Computed values

diamond cubic silicon, Nb in an interstitial position (Nb_i), charge +2, spin 3/2, about Td symmetry, nucleus: Si with 4 Si at 2.34 to 2.44 Å and 1 Nb at 2.49 Å, 2.49 Å from the atom with the most spin, mean of 4 alike / hybrid DFT (HSE06) (remark: sensitive to the k-mesh; the isotropic part lacks core polarization) / isotropic hyperfine constant a(²⁹Si): 14.2 MHz / anisotropic ²⁹Si hyperfine constant b (A∥ = a + 2b): 0.20 MHz
beta-silicon nitride, Y-for-Si substitution (Y_Si), charge 0, spin 1/2, about Cs symmetry, nucleus: Si with 4 N at 1.73 to 1.75 Å, 3.32 Å from the atom with the most spin, mean of 4 alike / r2SCAN on HSE06 geometries (remark: the isotropic part lacks core polarization) / isotropic hyperfine constant a(²⁹Si): 4.90 MHz / anisotropic ²⁹Si hyperfine constant b (A∥ = a + 2b): -0.49 MHz
alpha-quartz silica (space group P3221, no. 154), native O interstitial paired with a P-for-Si substitution (O_i–P_Si), charge 0, spin 1/2, about C2 symmetry, nucleus: Si with 4 O at 1.61 Å, 3.39 Å from the atom with the most spin / PBEsol on HSE06 geometries (remark: the isotropic part lacks core polarization) / isotropic hyperfine constant a(²⁹Si): 0.02 MHz / anisotropic ²⁹Si hyperfine constant b (A∥ = a + 2b): -0.30 MHz
sinoite (disilicon dinitride oxide), O-site vacancy paired with N on the O site (V_O–N_O), charge +2, spin 1/2, about Cs symmetry, nucleus: Si with 1 O at 1.61 Å and 3 N at 1.70 to 1.75 Å, 4.18 Å from the atom with the most spin, mean of 2 alike / hybrid DFT (HSE06) (remark: the isotropic part lacks core polarization) / isotropic hyperfine constant a(²⁹Si): -3.59 MHz / anisotropic ²⁹Si hyperfine constant b (A∥ = a + 2b): -0.62 MHz